First-principles data

| compound | system | method | remark | stable charge with the Fermi level at the VBM of amorphous Al2O3 [e] | stable charge with the Fermi level at the CBM of amorphous Al2O3 [e] |
|---|---|---|---|---|---|
| H interstitial near the amorphous Al₂O₃/amorphous SiO₂ interface | distance to interface 2 = 3.5 Å, in a-SiO₂, CN(O) = 1 at q = +1, CN(Al) = 2 at q = -1 | HSE06 | one site in one model; shallow levels aren't counted; its depth differs with its charge | 1 | -1 |